Simulation summary

## intermetallic TiW3 in Immm, no. 71
SevenNet-l3i5 (machine-learned potential) results
formation energy: -0.08 eV per atom

## thallium lead sulfide (Tl2Pb2S3) in C2/m, no. 12
r²SCAN+rVV10+SOC results
formation energy: -0.51 eV per atom

## Bi2TlO4F in C2/m
RPA@r²SCAN results
formation energy: -1.34 eV per atom

## H2AsPZrO6 in P3, no. 143
rVV10 results
formation energy: -1.93 eV per atom

## hafnium nickel silicide (HfNi2Si2) in I4/mmm, no. 139
PET-OMat-S (machine-learned potential) results
formation energy: -0.76 eV per atom

## strontium sodium nitride (SrNaN) in I4mm, no. 107
DFT-HSE06 results
formation energy: 0.36 eV per atom

## Ti2PdTe3Se3 in R3, no. 146
MS-PBEl results
remark: doubtful: it includes the strain energy of another functional's geometry
formation energy: -0.71 eV per atom

## TiW3CN3 in Amm2, no. 38
MACE-MPA-0 (machine-learned potential) results
formation energy: -0.52 eV per atom

## magnesium thallium selenide (MgTl2Se4) in P-42m, no. 111
r²SCAN-L results
formation energy: -0.54 eV per atom

## Zr4SeS in C2/m
PET-MAD-S 1.6 (machine-learned potential) results
formation energy: -1.12 eV per atom

## NaBGeO4 in I-4, no. 82
DFT-r2SCAN results
formation energy: -2.22 eV per atom

## Sr2ZnNBi in P21/m
BLYP results
remark: doubtful: it includes the strain energy of another functional's geometry
formation energy: -0.72 eV per atom

## magnesium lanthanum hafnium oxide (MgLa2HfO6) in R3, no. 146
DFT-r2SCAN results
remark: doubtful
formation energy: -3.62 eV per atom

## Fr2NbSeI3Cl2 in Cm, no. 8
r²SCAN+D3(BJ)-ATM results
remark: doubtful: it includes the strain energy of another functional's geometry
formation energy: -1.52 eV per atom

## magnesium cadmium oxide (MgCd4O5) in I4/m, no. 87
DFT-PBEsol results
formation energy: -1.37 eV per atom

## calcium platinum arsenide (CaPtAs) in P-6m2, no. 187
MACE-MPA-0 (machine-learned potential) results
formation energy: -1.03 eV per atom